DFT results

Task: estimate the r²SCAN result for monoclinic CdAu2F12 [C2/c].
Answer: mean atoms-in-molecules (AIM) basin volume for Cd 14.3 Å^3, mean atoms-in-molecules (AIM) basin volume for Au 11.3 Å^3 and mean atoms-in-molecules (AIM) basin volume for F 14.9 Å^3

Q: What does r2SCAN+rVV10 give for Zn4MnSe5 [I-4]?
A: The mean atoms-in-molecules (AIM) basin volume for Zn is 14.5 Å^3, the mean atoms-in-molecules (AIM) basin volume for Mn is 15.2 Å^3 and the mean atoms-in-molecules (AIM) basin volume for Se is 31.2 Å^3.

Task: estimate the r²SCAN result for Pd4Pt3Cu2 [C2/m].
Answer: mean atoms-in-molecules (AIM) basin volume for Pd 14.4 Å^3, mean atoms-in-molecules (AIM) basin volume for Pt 16.7 Å^3 and mean atoms-in-molecules (AIM) basin volume for Cu 10.6 Å^3

Q: What does r²SCAN give for hexagonal Ta [P63/mmc]?
A: The mean atoms-in-molecules (AIM) basin volume for Ta is 18.6 Å^3.

Q: What does r²SCAN give for Ba2Si3 [Cmcm]?
A: The mean atoms-in-molecules (AIM) basin volume for Ba is 29.2 Å^3 and the mean atoms-in-molecules (AIM) basin volume for Si is 26.4 Å^3.

Q: What does r²SCAN give for triclinic K4Eu2UGe4O16 [P-1]?
A: The mean atoms-in-molecules (AIM) basin volume for K is 20.8 Å^3, the mean atoms-in-molecules (AIM) basin volume for Eu is 15.4 Å^3, the mean atoms-in-molecules (AIM) basin volume for U is 14.7 Å^3, the mean atoms-in-molecules (AIM) basin volume for Ge is 8.4 Å^3 and the mean atoms-in-molecules (AIM) basin volume for O is 17.4 Å^3.

Task: estimate the r²SCAN result for tetragonal V2RuRh9 [P4/mmm].
Answer: mean atoms-in-molecules (AIM) basin volume for V 9.1 Å^3, mean atoms-in-molecules (AIM) basin volume for Ru 13.6 Å^3 and mean atoms-in-molecules (AIM) basin volume for Rh 14.5 Å^3

Task: estimate the r²SCAN result for tetragonal Ti5WIn2 [I4/mmm].
Answer: mean atoms-in-molecules (AIM) basin volume for Ti 12.8 Å^3, mean atoms-in-molecules (AIM) basin volume for W 28.6 Å^3 and mean atoms-in-molecules (AIM) basin volume for In 24.8 Å^3

Q: What does r²SCAN give for triclinic Fe4Ni7Ir [P-1]?
A: The mean atoms-in-molecules (AIM) basin volume for Fe is 10.5 Å^3, the mean atoms-in-molecules (AIM) basin volume for Ni is 11.1 Å^3 and the mean atoms-in-molecules (AIM) basin volume for Ir is 16.8 Å^3.

Q: What does r²SCAN give for NbW3Mo6 [P21/m]?
A: The mean atoms-in-molecules (AIM) basin volume for Nb is 14.3 Å^3, the mean atoms-in-molecules (AIM) basin volume for W is 16.8 Å^3 and the mean atoms-in-molecules (AIM) basin volume for Mo is 15.8 Å^3.

Task: estimate the r²SCAN result for orthorhombic Mg9Pd11Ga4 [Cmmm].
Answer: mean atoms-in-molecules (AIM) basin volume for Mg 5.8 Å^3, mean atoms-in-molecules (AIM) basin volume for Pd 24.5 Å^3 and mean atoms-in-molecules (AIM) basin volume for Ga 14.4 Å^3

Task: estimate the r²SCAN result for trigonal KLaMo2O8 [P-3m1].
Answer: mean atoms-in-molecules (AIM) basin volume for K 20.6 Å^3, mean atoms-in-molecules (AIM) basin volume for La 19.9 Å^3, mean atoms-in-molecules (AIM) basin volume for Mo 11.4 Å^3 and mean atoms-in-molecules (AIM) basin volume for O 20.2 Å^3

Q: What does r²SCAN give for orthorhombic Gd7YO12 [I212121]?
A: The mean atoms-in-molecules (AIM) basin volume for Gd is 15.3 Å^3, the mean atoms-in-molecules (AIM) basin volume for Y is 13.1 Å^3 and the mean atoms-in-molecules (AIM) basin volume for O is 16.1 Å^3.

Task: estimate the r²SCAN result for tetragonal RuIr4Ga5 [P4/mmm].
Answer: mean atoms-in-molecules (AIM) basin volume for Ru 15.8 Å^3, mean atoms-in-molecules (AIM) basin volume for Ir 18.0 Å^3 and mean atoms-in-molecules (AIM) basin volume for Ga 9.9 Å^3

Task: estimate the r²SCAN result for orthorhombic NiRuGaAl [Pmmm].
Answer: mean atoms-in-molecules (AIM) basin volume for Ni 14.1 Å^3, mean atoms-in-molecules (AIM) basin volume for Ru 19.6 Å^3, mean atoms-in-molecules (AIM) basin volume for Ga 11.4 Å^3 and mean atoms-in-molecules (AIM) basin volume for Al 5.3 Å^3

Task: estimate the r²SCAN result for Cs2CrUO6(IO3)2 [P21/c].
Answer: mean atoms-in-molecules (AIM) basin volume for Cs 37.8 Å^3, mean atoms-in-molecules (AIM) basin volume for Cr 7.2 Å^3, mean atoms-in-molecules (AIM) basin volume for U 14.4 Å^3, mean atoms-in-molecules (AIM) basin volume for I 16.6 Å^3 and mean atoms-in-molecules (AIM) basin volume for O 17.2 Å^3

Q: What does r²SCAN give for monoclinic MnCu6Ga2 [C2/m]?
A: The mean atoms-in-molecules (AIM) basin volume for Mn is 11.3 Å^3, the mean atoms-in-molecules (AIM) basin volume for Cu is 12.8 Å^3 and the mean atoms-in-molecules (AIM) basin volume for Ga is 14.6 Å^3.

Q: What does r²SCAN give for MgZnGa2 [P4/mmm]?
A: The mean atoms-in-molecules (AIM) basin volume for Mg is 6.0 Å^3, the mean atoms-in-molecules (AIM) basin volume for Zn is 18.6 Å^3 and the mean atoms-in-molecules (AIM) basin volume for Ga is 21.5 Å^3.

Task: estimate the r2SCAN+rVV10 result for monoclinic MgZnSe2 [Cm].
Answer: mean atoms-in-molecules (AIM) basin volume for Mg 6.7 Å^3, mean atoms-in-molecules (AIM) basin volume for Zn 14.8 Å^3 and mean atoms-in-molecules (AIM) basin volume for Se 37.7 Å^3

Task: estimate the r²SCAN result for orthorhombic Ca2WO5 [Pnma].
Answer: mean atoms-in-molecules (AIM) basin volume for Ca 12.1 Å^3, mean atoms-in-molecules (AIM) basin volume for W 8.5 Å^3 and mean atoms-in-molecules (AIM) basin volume for O 13.7 Å^3

Q: What does r²SCAN give for monoclinic Y3AuIn3 [C2/m]?
A: The mean atoms-in-molecules (AIM) basin volume for Y is 18.2 Å^3, the mean atoms-in-molecules (AIM) basin volume for Au is 30.3 Å^3 and the mean atoms-in-molecules (AIM) basin volume for In is 32.5 Å^3.

Q: What does r²SCAN give for SrEuO(BO3) [Pnma]?
A: The mean atoms-in-molecules (AIM) basin volume for Sr is 17.2 Å^3, the mean atoms-in-molecules (AIM) basin volume for Eu is 15.4 Å^3, the mean atoms-in-molecules (AIM) basin volume for B is 1.8 Å^3 and the mean atoms-in-molecules (AIM) basin volume for O is 16.3 Å^3.

Q: What does r²SCAN give for monoclinic FrRb4F5 [C2/m]?
A: The mean atoms-in-molecules (AIM) basin volume for Fr is 38.4 Å^3, the mean atoms-in-molecules (AIM) basin volume for Rb is 26.6 Å^3 and the mean atoms-in-molecules (AIM) basin volume for F is 18.4 Å^3.

Task: estimate the r2SCAN+U result for tetragonal CuGaRhO4 [P4122].
Answer: mean atoms-in-molecules (AIM) basin volume for Cu 11.3 Å^3, mean atoms-in-molecules (AIM) basin volume for Ga 6.9 Å^3, mean atoms-in-molecules (AIM) basin volume for Rh 11.4 Å^3 and mean atoms-in-molecules (AIM) basin volume for O 11.0 Å^3

Q: What does r²SCAN give for monoclinic Hf2TiNbC4 [P2/m]?
A: The mean atoms-in-molecules (AIM) basin volume for Hf is 10.8 Å^3, the mean atoms-in-molecules (AIM) basin volume for Ti is 8.2 Å^3, the mean atoms-in-molecules (AIM) basin volume for Nb is 10.8 Å^3 and the mean atoms-in-molecules (AIM) basin volume for C is 13.0 Å^3.

Q: What does r²SCAN give for tetragonal Ca2RhH5 [I4mm]?
A: The mean atoms-in-molecules (AIM) basin volume for Ca is 13.7 Å^3, the mean atoms-in-molecules (AIM) basin volume for Rh is 23.2 Å^3 and the mean atoms-in-molecules (AIM) basin volume for H is 8.5 Å^3.

Q: What does r²SCAN give for monoclinic Mg2IrSi2 [C2/m]?
A: The mean atoms-in-molecules (AIM) basin volume for Mg is 6.2 Å^3, the mean atoms-in-molecules (AIM) basin volume for Ir is 28.9 Å^3 and the mean atoms-in-molecules (AIM) basin volume for Si is 21.3 Å^3.

Task: estimate the r²SCAN result for orthorhombic LiAc2PuS5 [Cmc21].
Answer: mean atoms-in-molecules (AIM) basin volume for Li 3.5 Å^3, mean atoms-in-molecules (AIM) basin volume for Ac 24.2 Å^3, mean atoms-in-molecules (AIM) basin volume for Pu 20.5 Å^3 and mean atoms-in-molecules (AIM) basin volume for S 29.5 Å^3

Task: estimate the r²SCAN result for tetragonal MoAl [P4/nmm].
Answer: mean atoms-in-molecules (AIM) basin volume for Mo 18.9 Å^3 and mean atoms-in-molecules (AIM) basin volume for Al 11.5 Å^3

Task: estimate the r2SCAN+rVV10 result for SrPb5Te6 [C2/m].
Answer: mean atoms-in-molecules (AIM) basin volume for Sr 20.5 Å^3, mean atoms-in-molecules (AIM) basin volume for Pb 27.8 Å^3 and mean atoms-in-molecules (AIM) basin volume for Te 42.9 Å^3

Q: What does r²SCAN give for MgCuAl2 [Cmcm]?
A: The mean atoms-in-molecules (AIM) basin volume for Mg is 6.4 Å^3, the mean atoms-in-molecules (AIM) basin volume for Cu is 28.5 Å^3 and the mean atoms-in-molecules (AIM) basin volume for Al is 15.0 Å^3.

Q: What does r²SCAN give for tetragonal BaMg2Ge [P4/nmm]?
A: The mean atoms-in-molecules (AIM) basin volume for Ba is 30.1 Å^3, the mean atoms-in-molecules (AIM) basin volume for Mg is 19.2 Å^3 and the mean atoms-in-molecules (AIM) basin volume for Ge is 45.9 Å^3.